Computed values

We ran r2SCAN on a Sc atom occupying a Zr lattice site in MAX-phase Zr2InN (1/16 substitution) and found that its density of states within about 0.4 eV of the Fermi level is 0.381 states/eV per atom.
We ran HISS on the (010) surface of Mg2Cd2STe3 (Cm) (6.7 Å film) and found that its electron affinity is 3.23 eV.
When a Mn atom occupying a Co lattice site (next to 4 Co and 4 Ir) in IrCo2Ga (No. 216) (12.5% Mn doping) is calculated with PBEsol, the lattice constant a is 5.821 Å, the mean distance from the doped site to its 8 nearest neighbours is 2.537 Å and the change in volume per atom is 0.707 %.
When the (100) surface of TiPdAu2 (Pmmn) (9.4 Å film) is calculated with PBEsol, the density of states within about 0.2 eV of the Fermi level is 0.762 states/eV per atom.
When a neutral Al vacancy in Rh3Zn2Al (Cmmm) (36-atom cell) is calculated with HSE06, the density of states within about 0.4 eV of the Fermi level is 0.340 states/eV per atom.
We ran HSE06 on the (100) surface of NiTi (P21/m) (11.3 Å film) and found that its work function is 3.03 eV.
We ran HSE06 on a (100) film of Rb2AuCuTe2 (about 8 Å thick (on the ordered crystal's own axes), with Tl for the outermost Rb) and found that its electron affinity is 4.18 eV.
When a Sc atom occupying a Zr lattice site in Zr2Zn3Al3 (No. 47) (1/8 substitution) is calculated with r2SCAN, the density of states within about 0.4 eV of the Fermi level is 0.277 states/eV per atom.
We ran TPSS on LiSnAs (No. 166) and found that its formation energy is -0.42 eV/atom.
We ran EV93 on Pb substituting for Cu in Cu2CrGaO4 (C2/m) (1 in 8) and found that its calculated gap between filled and empty levels is 0.000 eV.
We ran HSE06 on a (010) slab of Pb3S2Se (No. 11) (film 8.4 angstroms in thickness) (remark: doubtful: it includes the strain energy of another functional's geometry) and found that its surface energy is 0.23 J/m2.
When Hf3O (No. 167) is calculated with r2SCAN, the formation energy is -1.51 eV/atom.
We ran PBEsol on a (11-20) slab of MgLaPt4Al2 (No. 166) (film 10.7 angstroms in thickness) and found that its work function is 4.21 eV.
We ran rev-vdW-DF2 on RbSnCl3 (Amm2) and found that its hole mass (harmonic mean over directions) is 0.100 m_e.
We ran r2SCAN+SOC on the (11-20) surface of SrPtSb (P-6m2) (9.0 Å film) and found that its work function is 3.84 eV.
When VRuTe3 (No. 148) is calculated with PBEsol, the volume is 22.4 Å³/atom.